Calculated properties

crystal & case & method & remark & result \\
\hline
2H-WS2 & oxygen atom occupying a sulfur lattice site & DD-RSH-CAM & - & nearest-neighbour distance d_NN of O (neighbour: W), charge 0 2.06 Å; off-centre displacement of the O atom at charge 0 0.48 Å \\
amorphous InGaZnO4 & O atom (neighbours Zn at 1.97 Å (which has 5 O), In at 2.17 Å (4 O), In at 2.17 Å (5 O), In at 2.21 Å (5 O); 3.07 Å from the defect) at an O vacancy (charge +1; the missing O was bonded to 2 In, 1 Ga and 1 Zn; nearest metals In at 2.1 Å, In at 2.2 Å, Ga at 2.4 Å, Zn at 2.5 Å and In at 3.2 Å) & LAK on r²SCAN geometries & not checked against measurements; a learned potential made the glass; this form is never the stable one in HSE06 & one-third of the trace of the ¹⁷O hyperfine tensor -81.0 MHz; ¹⁷O HFC tensor principal value of least magnitude -68.0 MHz; intermediate-magnitude principal value of the ¹⁷O hyperfine tensor -68.0 MHz; largest-magnitude principal component of the oxygen-17 hyperfine interaction -108 MHz \\
near-interfacial O_i defect in an a-Al2O3/a-InGa3Zn2O8 stack & 1.2 Å into the amorphous Al2O3 from interface 2, bonded to 1 Ga + 1 O + 1 Zn at charge +2, bonded to 2 Al + 1 Zn at charge -2 & HSE06 & one site in one model; the glass itself may hold the carrier; includes a wider rearrangement of the stack; not converged with the cell's size; this method missed its lab check & defect level (0/-2) above E_V of a-InGa3Zn2O8 2.17 eV; E_c − E(0/-2), amorphous InGa3Zn2O8 0.69 eV; defect level (0/-2) above E_V of a-Al2O3 1.82 eV; E_c − E(0/-2), amorphous Al2O3 3.62 eV \\
180° ferroelectric domain wall lying in the (11-20) plane of wurtzite AlN & the armchair inversion boundary, at -1% biaxial strain across the polar axis & HSE06 on r²SCAN+rVV10 geometries & not checked against measurements & domain wall energy density 304.2 mJ/m²; Peierls energy barrier for one-step translation of the whole domain wall 333.9 mJ/m² \\
clean Mo(110) & reaction SiH2* → SiH* + H* (further dissociation; following SiH4 → SiH3* + H* and then SiH3* → SiH2* + H*; the grafted Si is bonded to four Mo of the surface), 1.12 nm² cell & r²SCAN+rVV10 & not checked against measurements & reaction energy, E(products) − E(reactants) -0.19 eV; E_rxn to the product, at the best site located -0.44 eV \\
amorphous In-Zn oxide (In:Zn = 1:1) & O atom (bonded to 2 In and 2 Zn; 2.99 Å from the defect) at interstitial H (charge -1; as a hydroxyl; nearest metals Zn at 2.0 Å, In at 2.4 Å, In at 2.7 Å, In at 2.7 Å and In at 3.0 Å) & r2SCAN & such values missed their lab check; a learned potential made the glass; metals trap two of the electrons, and in HSE06 such forms are almost never as stable as charge +1 & ¹⁷O quadrupole coupling C_Q (eQV_zz/h) -2.02 MHz; asymmetry η_Q of the quadrupole coupling tensor 0.33 \\
H interstitial near the Si2N2O–Si(001) interface & 4.5 Å into the amorphous Si2N2O from interface 2, bonded to 1 N at charge +1, bonded to 2 Si at charge -1, Fermi level at the VBM of Si, against H2 molecules & r2SCAN & one site in one model; not checked against measurements & defect formation energy in charge state 0 2.54 eV; defect formation energy in charge state -1 2.18 eV \\
a-SiO2 (4.1 OH/nm²) & reaction O-H* + MoCl5 → O-MoCl4* + HCl at a full inhibitor layer of 1,3-diisopropylimidazol-2-ylidene (bound by IiPr + H* → C9H17N2*; 0.7 per nm²), 1.45 nm² cell, gas at 10 Pa & transition-state theory on optB88-vdW//r²SCAN+rVV10 & not checked against measurements; one patch of a glass that a learned potential made; the slab has a lower form; with estimated vibrations & E_A (Arrhenius) for volatile product desorption at 400 °C 0.51 eV; common logarithm of k_des in s⁻¹ for the volatile product at 400 °C 10.5 \\
a free-standing (011) film of 12 cation layers cut from polar orthorhombic (Pca21) HfO2 & polar axis c, bare & r²SCAN+rVV10 & not checked against measurements; includes the effect of the field from its faces' net charge; it may have no barrier to the lower form; only metastable & excess normal force per unit width per face along the 5.22 Å cell edge (positive in tension) -2.31 N/m; excess in-plane normal force per unit width per face perpendicular to the 5.22 Å cell edge (positive in tension) 2.36 N/m; abs. excess shear stress (per face, along the 5.22 Å cell axis) 0.63 N/m \\
adsorbed SiH3SiH2 on Si-terminated tetragonal WSi2(112) & - & optB88-vdW//rev-vdW-DF2 & the same calculation in rev-vdW-DF2 missed its lab check & formation energy referenced to gas-phase SiH4 and H2 -0.98 eV \\
gas-phase dissociative electron attachment e⁻ + SiMe3(O2CH) → SiMe3 + O2CH⁻ & - & CCSD(T)//ωB97X-D3(BJ) & not checked against measurements & thermochemical threshold at 0 K 1.94 eV \\
gaseous bis(tert-butylimido)bis(dimethylamido)tungsten (W(NtBu)2(NMe2)2) & N atom (bonded to 2 C and W; one of 2 alike), isolated molecule & r²SCAN ΔSCF on r²SCAN+rVV10 geometries & its lab check passed, but lacked some of these elements & N 1s binding energy (referenced to the vacuum level, calibrated to one measured line) 403.32 eV; N 1s binding energy shift relative to N bonded to 3 H in gas-phase NH3 -2.20 eV; N 1s BE shift, initial-state part (reference: N bonded to 3 H in gas-phase NH3) 0.28 eV; final-state component ΔE_final of the N 1s shift from N bonded to 3 H in NH3 gas -2.48 eV \\
the gas-phase reaction Si(nBu)F3 → SiF3 + nBu & - & ωB97M-V//PBE0-D3(BJ) & - & bond dissociation enthalpy at 298 K 418.0 kJ/mol; ΔG (298 K, 1 bar) 360 kJ/mol; ΔG (500 K, 1 bar) 320 kJ/mol; ΔG (700 K, 1 bar) 279 kJ/mol \\
clean Cu(111) & FC6H4NH2 adsorbed, 0.88 nm² cell & rev-vdW-DF2//r²SCAN+rVV10 & this method missed its lab check on desorption & ΔE_ads for the molecularly adsorbed state (negative = stable) -0.88 eV \\
N2H4 on clean Rh(111) & coverage 1.01 per nm², intact & vdW-DF2 & - & shortest interfacial N-Rh bond, adsorbate N to substrate Rh 2.25 Å \\
the gas-phase dissociation ScCl2(NCO)⁻ → ScCl2 + NCO⁻ & - & ωB97M-V//ωB97X-D3(BJ) & not checked against measurements; unsure, as CCSD(T) disagrees & dissociation energy (T = 0 K) 3.58 eV \\